Computed values

Calculations on a neutral In-site vacancy ($\mathrm{V_{In}}$) (site 3 of 4) in GaAl$_{3}$In$_{4}$Se$_{12}$ [R3] (supercell of 40 atoms) with HSE03 (remark: doubtful) yield a net spin magnetization integrated over the cell of 3 μB and a highest spin magnetic moment among all atomic sites of 0.307 μB. Calculations on B substituting for Si in GeSiO4 [P21] (1 in 4) with SCAN yield a net spin magnetization integrated over the cell of 1 μB and a highest spin magnetic moment among all atomic sites of 0.309 μB. Calculations on a neutral F vacancy (site 3 of 4) in Mg3NiF8 [P2/m] (24-atom cell) with PBE yield a net spin magnetization integrated over the cell of 3 μB and a highest spin magnetic moment among all atomic sites of 1.380 μB. With r2SCAN, we obtain for a N substitutional on O ($\mathrm{N_{O}}$) (site 2 of 6) in SnGa$_{4}$SiO$_{10}$ [Amm2] (3.33% N substitution) a net spin magnetization integrated over the cell of 1 μB and a highest spin magnetic moment among all atomic sites of 0.612 μB. Calculations on a neutral B interstitial in w-BN [P63mc] (48-atom cell) with r2SCAN yield a net spin magnetization integrated over the cell of 1 μB. With PBE+D3(BJ), we obtain for a neutral Se-site vacancy ($\mathrm{V_{Se}}$) (next to 1 Hf and 2 Zr) in ZrHf$_{2}$Se$_{6}$ [C2/m] (supercell of 27 atoms) (remark: doubtful) a net spin magnetization integrated over the cell of 0.274 μB and a highest spin magnetic moment among all atomic sites of 0.071 μB. Calculations on a Fe substitutional on W ($\mathrm{Fe_{W}}$) (next to 6 S) in a sheet of MoW$_{2}$S$_{4}$Se$_{2}$ (16.7% Fe substitution) with r2SCAN yield a net spin magnetization integrated over the cell of 2 μB and a highest spin magnetic moment among all atomic sites of 1.552 μB. With PBEsol, we obtain for a neutral C interstitial ($\mathrm{C_{i}}$) in 15R-silicon carbide (supercell of 40 atoms) (remark: doubtful: the moment doesn't fit the electron count, so bands are partly filled on this k-mesh) a net spin magnetization integrated over the cell of 0.928 μB and a highest spin magnetic moment among all atomic sites of 0.139 μB. With r2SCAN, we obtain for a Hg substitutional on In ($\mathrm{Hg_{In}}$) in In$_{2}$GeSiO$_{7}$ [Cm] (1/8 substitution) a net spin magnetization integrated over the cell of 1 μB and a highest spin magnetic moment among all atomic sites of 0.166 μB. Calculations on a P substitutional on O ($\mathrm{P_{O}}$) (next to 2 Al and 1 Sn) in SnAl$_{2}$Ga$_{2}$O$_{8}$ [C2/m] (6.25% P substitution) with rSCAN (remark: doubtful) yield a net spin magnetization integrated over the cell of 1 μB. With LDA, we obtain for a N substitutional on O ($\mathrm{N_{O}}$) (next to 4 Zn) in Zn$_{2}$CdO$_{3}$ [P3m1] (8.33% N substitution) a net spin magnetization integrated over the cell of 0.915 μB and a highest spin magnetic moment among all atomic sites of 0.369 μB. Calculations on a Sn substitutional on Al ($\mathrm{Sn_{Al}}$) (site 1 of 2) in Al$_{2}$InAs$_{3}$ [P3m1] (-1% (0001) biaxial strain ({111} of the parent cubic lattice), 1 out of 8 replaced) with HSE06 (remark: doubtful) yield a net spin magnetization integrated over the cell of 0.500 μB and a highest spin magnetic moment among all atomic sites of 0.020 μB.